scandium indium nitride Sc2InN3 (C2/m), (100) face, 14.2 Å thick layer
functional: PBE
valence band maximum below the vacuum level: 3.78 eV